First-principles data

ZnV2CrN in P4/mmm, using the CrFe2ZnN cell parameters
functional: GGA-PBEsol
net magnetic moment: 0.00 μB/atom

Be2C3 in Pnnm
functional: GGA-PBEsol
hole mass (harmonic mean over directions): 0.921 m_e

TiAg2K2S4 in C222, C222 ordering, 100% unlike pairs
functional: GGA-PBEsol
volume: 24.2 Å³/atom

PdCd2Ba in Cmcm, using the BaMg2Pd cell parameters
functional: r²SCAN
mean distance to the nearest neighbour: 2.927 Å
mean distance from the Cd site to its 6 nearest neighbours: 2.983 Å

Pt2SiGe2 in R3m
functional: PET-OMAD-S (machine-learned potential)
remark: without LO-TO splitting
highest zone-center phonon frequency: 383 cm-1

Zr3S4Te2 in P3m1
functional: rev-vdW-DF2
volume: 24.9 Å³/atom

AgRh3Ir2 in P3m1, +0.75% [0001] uniaxial strain
functional: SCAN+rVV10
remark: doubtful: the cell isn't fully relaxed
volume: 14.1 Å³/atom

Zn2CuCaSe4 in I-42m
functional: r²SCAN
formation energy: -0.86 eV/atom

TiIn2Se3 in P2_1/m
functional: rev-vdW-DF2
volume: 24.9 Å³/atom

CoIrScGe in F-43m, at 5 gigapascals
functional: optB88-vdW
calculated band gap: 0.00 eV

IrAlCo4Ti2 in P4/mmm
functional: MACE-MPA-0 (machine-learned potential)
bulk modulus: 211 GPa

Sn2Cu3Sb in P4/mmm
functional: r²SCAN
formation energy: 0.34 eV/atom